crystal, case, functional, remark, result
bare Ru(0001) surface, "reaction HfCp2Cl2 → C10H9Cl2Hf* + H* (by C-H scission; HfCp2Cl2 = dichlorobis(cyclopentadienyl)hafnium) at a full inhibitor layer of aniline (bound by aniline → C6H6N* + ½ H2; 1.9 per nm²), A = 1.57 nm², P = 10 Pa", transition-state theory on rev-vdW-DF2//r2SCAN+rVV10, not checked against measurements; with estimated vibrations, "Arrhenius activation energy of the surface reaction starting from the adsorbed state at 250 °C 0.53 eV; log10 of the first-order rate constant for reaction of the adsorbed species, in s⁻¹, at 250 °C 8.0; log10 of the reverse rate constant in s⁻¹ at 250 °C 8.4; base-10 logarithm of the reactive sticking coefficient, 250 °C -1.8"
a-SiO2 with a surface OH coverage of 4.1 per nm², "reaction O-H* + MoO2Cl2 → O-MoO2Cl* + HCl at a full inhibitor layer of pinacolborane (bound by HBpin + H* → BC6H12O2* + H2; 2.8 per nm²), less one molecule per cell,, A = 1.45 nm², P = 10 Pa", transition-state theory on rev-vdW-DF2//r2SCAN+rVV10, not checked against measurements; one patch of a glass that a learned potential made; the slab has a lower form; with estimated vibrations, "Arrhenius activation energy of the surface reaction starting from the adsorbed state at 400 °C 0.57 eV; log10 of the first-order rate constant for reaction of the adsorbed species, in s⁻¹, at 400 °C 7.5; log10 of the reverse rate constant in s⁻¹ at 400 °C 10.8; −kB d ln k_des/d(1/T) of the gaseous product at 400 °C 0.34 eV; log10[k_des(product) (s⁻¹)] at 400 °C 13.1; base-10 logarithm of the reactive sticking coefficient, 400 °C -6.2"
β-Si3N4(0001) with 6.0 OH and 6.0 NH per nm², "reaction O-H* + Ru(tmm)(CO)3 → O-Ru(CO)3(tmm·H)* (Ru(tmm)(CO)3 = tricarbonyl(trimethylenemethane)ruthenium) at a full inhibitor layer of bis(dimethylamino)dimethylsilane (bound by SiMe2(NMe2)2 + H* → SiC4H12N* + C2H7N; 2.0 per nm²), less one molecule per cell,, 1.50 nm² cell, gas at 10 Pa", transition-state theory on r2SCAN+rVV10, not checked against measurements; the slab has a lower form; with estimated vibrations, "Arrhenius activation energy of the surface reaction starting from the adsorbed state at 250 °C 1.36 eV; log10 of the frequency factor for reaction of the adsorbed molecule in s⁻¹ at 250 °C 12.4; log10 of the first-order rate constant for reaction of the adsorbed species, in s⁻¹, at 250 °C -0.7; log10 of the reverse rate constant in s⁻¹ at 250 °C 1.8; log10 of the forward rate per site in s⁻¹ at 250 °C, ignoring the reverse reaction -8.5"
a-TiO2 with a surface OH coverage of 4.1 per nm², "reaction O-H* + hexyne → O-(hexyne·H)* (hexyne = 3-hexyne), A = 1.46 nm², P = 10 Pa", transition-state theory on HSE06-D3(BJ)//r2SCAN+rVV10, r2SCAN+rVV10 missed its lab check on sticking probabilities; one patch of a glass that a learned potential made; the saddle may be that of another motion, "Arrhenius activation energy of the surface reaction starting from the adsorbed state at 250 °C 1.09 eV; log10 of the first-order rate constant for reaction of the adsorbed species, in s⁻¹, at 250 °C 1.1; log10 of the reverse rate constant in s⁻¹ at 250 °C -0.1; log10 of the forward rate per site in s⁻¹ at 250 °C, ignoring the reverse reaction -2.2"
a-HfO2 with a surface OH coverage of 6.7 per nm², "reaction Hf(NEtMe)4 → HfC12H32N4(H)* (in which the surface's O-H bond parts, with what it took from the surface in brackets; Hf(NEtMe)4 = tetrakis(ethylmethylamido)hafnium) at a full inhibitor layer of trimethoxy(propyl)silane (bound by Si(nPr)(OMe)3 + H* → SiC5H13O2* + CH4O; 2.5 per nm²), A = 1.19 nm², P = 10 Pa", transition-state theory on optB88-vdW//r2SCAN+rVV10, not checked against measurements; an unconfirmed saddle; one patch of a glass that a learned potential made; with estimated vibrations, "Arrhenius activation energy of the surface reaction starting from the adsorbed state at 250 °C 1.97 eV; log10 of the first-order rate constant for reaction of the adsorbed species, in s⁻¹, at 250 °C -9.6; log10 of the forward rate per site in s⁻¹ at 250 °C, ignoring the reverse reaction -16.9"
bare W(110) surface, "reaction Si(OH)(OtBu)3 → C12H27O4Si* + H* (by C-H scission; Si(OH)(OtBu)3 = tris(tert-butoxy)(hydroxy)silane), A = 1.13 nm², P = 10 Pa", transition-state theory on optB88-vdW//r2SCAN+rVV10, r2SCAN+rVV10 missed its lab check on sticking probabilities; crowded by its periodic images; the adsorbed molecule has a nearly broken bond; with estimated vibrations, "Arrhenius activation energy of the surface reaction starting from the adsorbed state at 250 °C 0.47 eV; log10 of the first-order rate constant for reaction of the adsorbed species, in s⁻¹, at 250 °C 8.2"
bare Cu(111) surface, "reaction MoCl5 → MoCl4* + Cl*, A = 0.88 nm², P = 10 Pa", transition-state theory on r2SCAN+rVV10, this method missed its lab check on sticking probabilities, "Arrhenius activation energy of the surface reaction starting from the adsorbed state at 250 °C 0.26 eV; log10 of the frequency factor for reaction of the adsorbed molecule in s⁻¹ at 250 °C 12.7; log10 of the first-order rate constant for reaction of the adsorbed species, in s⁻¹, at 250 °C 10.1; log10 of the reverse rate constant in s⁻¹ at 250 °C 7.1; log10 of the forward rate per site in s⁻¹ at 250 °C, ignoring the reverse reaction 4.1"
a-Al2O3 with a surface OH coverage of 7.2 per nm², "reaction O-H* + Ru(EtCp)2 → O-Ru(EtCp)* + EtCpH (Ru(EtCp)2 = bis(ethylcyclopentadienyl)ruthenium) at a full inhibitor layer of acetylacetone (enol) (bound by Hacac + OH* → C5H7O2* + H2O; 3.6 per nm²), less one molecule per cell,, A = 1.11 nm², P = 10 Pa", transition-state theory on r2SCAN+rVV10, not checked against measurements; an unconfirmed saddle; one patch of a glass that a learned potential made; the slab has a lower form; with estimated vibrations, "Arrhenius activation energy of the surface reaction starting from the adsorbed state at 250 °C 2.83 eV; log10 of the frequency factor for reaction of the adsorbed molecule in s⁻¹ at 250 °C 11.9; log10 of the first-order rate constant for reaction of the adsorbed species, in s⁻¹, at 250 °C -15.4; log10 of the reverse rate constant in s⁻¹ at 250 °C 10.6; base-10 logarithm of the reactive sticking coefficient, 250 °C -27.5"
bare Mo(110) surface, "reaction MoCp2H2 → C10H11Mo* + H* (by C-H scission; MoCp2H2 = bis(cyclopentadienyl)dihydridomolybdenum) at a full inhibitor layer of (dimethylamino)trimethylsilane (bound by SiMe3(NMe2) → SiC5H14N* + ½ H2; 2.0 per nm²), A = 1.54 nm², P = 10 Pa", transition-state theory on rev-vdW-DF2//r2SCAN+rVV10, "not checked against measurements; from a constrained structure, not a true saddle; the inhibitors move aside, over an unknown barrier; the top may be a constrained point on the way into the layer; with estimated vibrations", "Arrhenius activation energy of the surface reaction starting from the adsorbed state at 250 °C 0.70 eV; log10 of the first-order rate constant for reaction of the adsorbed species, in s⁻¹, at 250 °C 5.3; log10 of the reverse rate constant in s⁻¹ at 250 °C -9.0; base-10 logarithm of the reactive sticking coefficient, 250 °C -7.3"
a-WO3 surface (4.1 OH nm⁻²) representing the native oxide of tungsten, "reaction O-H* + MoCl5 → O-MoCl4* + HCl, A = 1.46 nm², P = 10 Pa", transition-state theory on r2SCAN+rVV10, this method missed its lab check on sticking probabilities; a lower path may exist; one patch of a glass that a learned potential made, "Arrhenius activation energy of the surface reaction starting from the adsorbed state at 250 °C 1.19 eV; log10 of the frequency factor for reaction of the adsorbed molecule in s⁻¹ at 250 °C 13.8; log10 of the first-order rate constant for reaction of the adsorbed species, in s⁻¹, at 250 °C 2.3; log10 of the reverse rate constant in s⁻¹ at 250 °C 12.1; base-10 logarithm of the reactive sticking coefficient, 250 °C -3.5"